First-principles data

Crystal  System  Theory  Remark  Change in vacuum level on surface modification, aligned to the potential in the slab interior [eV]
AlN(10-10), with one OH on each top Al and one H on each top N, after adsorbing 1.1 HCl per nm²  periodic surface cell, 0.93 nm² in area  RPBE//r2SCAN+rVV10  the starting surface has a lower form  0.36
4H-SiC(0001), with one H on each top Si atom, after replacing 1.0 H per nm² by F  periodic surface cell, 0.98 nm² in area  HSE06//r2SCAN+rVV10  on the hexagonally stacked one of this polytype's two terraces; r2SCAN+rVV10 missed its lab check on level shifts  0.20
α-cristobalite SiO2(101) with 4.9 F per nm², after adsorbing 1.2 HF per nm²  1.63 nm² cell  r2SCAN+rVV10  a rebuilt layer, which a real surface needn't reach  -0.22
rearranged form of amorphous Si3N4 with F and NH, after replacing 3.4 N per nm² by 3 F each  periodic surface cell, 1.16 nm² in area  rev-vdW-DF2//r2SCAN+rVV10  a rebuilt layer, which a real surface needn't reach; one patch of a glass that a learned potential made  0.69
rearranged configuration of a-InGaZnO4 with surface OH after HCl adsorption at 1.7 molecules/nm²  periodic surface cell, 1.16 nm² in area  RPBE//r2SCAN+rVV10  a rebuilt layer, which a real surface needn't reach; one patch of a glass that a learned potential made  0.42
hydroxylated m-HfO2(-111) [2.3 terminal + 2.3 bridging OH nm⁻², 1.5 OH nm⁻² → Br]  periodic surface cell, 1.31 nm² in area  HSE06//r2SCAN+rVV10  -  0.20
H-passivated Si(110) (one H per top Si atom) in which 2.4 H/nm² have been swapped for F  periodic surface cell, 1.25 nm² in area  RPBE//r2SCAN+rVV10  r2SCAN+rVV10 missed its lab check on level shifts  0.40
amorphous Al2O3 with 9.9 HF nm⁻² adsorbed on the clean surface  periodic surface cell, 1.11 nm² in area  HSE06//r2SCAN+rVV10  a rebuilt layer, which a real surface needn't reach; one patch of a glass that a learned potential made; the slab may be too thin  0.13
hydroxylated bixbyite In2O3 (111) slab, 3.4 bridging OH per nm², 1.1 OH per nm² replaced by Cl  periodic surface cell, 1.78 nm² in area  r2SCAN+rVV10  -  0.71
hydroxylated wurtzite ZnO(0001) with 5.6 nm⁻² bridging OH, dosed to an adsorbed HF coverage of 7.4 nm⁻²  periodic surface cell, 1.08 nm² in area  RPBE//r2SCAN+rVV10  a rebuilt layer, which a real surface needn't reach; the polar slab has an unscreened field  1.73
initially bare anatase TiO2(101), after replacing 3.4 O per nm² by S  periodic surface cell, 1.16 nm² in area  r2SCAN+rVV10  -  0.61
monoclinic ZrO2 with 3.0 S-for-O substitutions per nm² on its originally clean (-111) facet  periodic surface cell, 1.33 nm² in area  r2SCAN+rVV10  -  0.94
Si0.5Ge0.5(100)-(2×1), with one H on each dimer atom, after adsorbing 13.1 O per nm²  1.23 nm² cell  RPBE//r2SCAN+rVV10  a rebuilt layer, which a real surface needn't reach; one random arrangement of the alloy; r2SCAN+rVV10 missed its lab check on level shifts  0.18